Computed values

With r2SCAN meta-GGA, we obtain for Mn_Co at the Σ5 (310)[001] STGB in fluorite-type CoSi2 (1.12 at/nm² of solute) (remark: a lower structure may exist) a minimum Mn-Si distance of 2.38 angstrom, a minimum Mn-Co distance of 2.51 angstrom, a Bader charge q_B of the Mn impurity of 0.59 e, a change in grain boundary normal expansion with respect to the clean boundary of 0.02 angstrom and a Mn impurity moment of 3.08 Bohr magnetons.